Computed values

reaction HI* → H* + I* on Mo(110) precovered with 1.1 PhMe per nm², 1.75 nm² cell by RPBE//rev-vdW-DF2 → reaction barrier measured from the adsorbed reactant 0.05 eV, reverse reaction barrier with respect to separately adsorbed products 2.51 eV
reaction Ir(EtCp)(chd)* → Ir(cyclo[C(CHCH3)CHCHCHCH])(chd)* + H* on Ir(111) precovered with 5.6 CO per nm², 1.61 nm² cell, chd: 1,3-cyclohexadiene by rev-vdW-DF2 (remark: this method missed its lab check on clean surfaces' barriers) → reaction barrier measured from the adsorbed reactant 0.79 eV, ΔΔE_TS (covered − clean, each vs. gas phase) 0.26 eV
SiCl4* → SiCl3* + Cl* on O-precovered, Si-terminated Mo3Si(110) (16.3 O/nm²), 1.35 nm² cell by r2SCAN+rVV10//rev-vdW-DF2 (remark: the same calculation in rev-vdW-DF2 missed its lab check on clean surfaces' barriers; the surface itself rearranges; the layer rearranges into a lower form than its reference; the barrier may be too high, as the path starts above the reactants' lowest state; counts from the reactant's rearranged layer; the top may be too high, as its layer is in a higher form than the reactant's; the search may have missed a lower arrangement of the layer; may include a further rebuilding of the surface; the barrier may be too low, as DFT didn't follow the whole path; a lower path may have been missed) → reaction barrier measured from the adsorbed reactant 1.57 eV
reaction Rh(MeCp)(chd)* → Rh(MeCp)* + chd* on Rh(111) precovered with 5.7 NH per nm², 1.57 nm² cell, chd: 1,3-cyclohexadiene by RPBE//rev-vdW-DF2 (remark: DFT didn't follow the whole path; the reactant is unbound in this method, so this means little) → reaction barrier measured from the adsorbed reactant 1.60 eV
CH3CH2I* → C2H5* + I* on Ru(0001) precovered with 5.9 CH3/nm², 1.02 nm² cell by optB88-vdW//rev-vdW-DF2 (remark: the same calculation in rev-vdW-DF2 missed its lab check on clean surfaces' barriers) → reaction barrier measured from the adsorbed reactant 0.10 eV, reverse reaction barrier with respect to separately adsorbed products 1.74 eV, ΔΔE_TS (covered − clean, each vs. gas phase) 0.37 eV
reaction Ni(iPr-amd)* → Ni* + iPr-amd* on Ni/Si-terminated NiSi(010) (axes b < a < c), iPr-amd: N,N'-diisopropylacetamidinate by r2SCAN+rVV10//rev-vdW-DF2 (remark: the same calculation in rev-vdW-DF2 missed its lab check) → reaction barrier measured from the adsorbed reactant 1.10 eV
*SiF2I2 → *SiFI2 + *F on the Co/Si-terminated CoSi2(110) facet by optB88-vdW//rev-vdW-DF2 (remark: the same calculation in rev-vdW-DF2 missed its lab check; the path may rise further; only an estimate, as no saddle converged) → reaction barrier measured from the adsorbed reactant 0.08 eV, Ea,app (from the gas-phase reactant) -0.82 eV
CH3C(CH2)NC(CH2)NC(CH2)CH3* → CH3C(CH)NC(CH2)NC(CH2)CH3* + H* step on a η2-CuAl(001) slab with Al/Cu termination, Miller indices referred to axes b < c < a by rev-vdW-DF2 (remark: this method missed its lab check) → reaction barrier measured from the adsorbed reactant 1.05 eV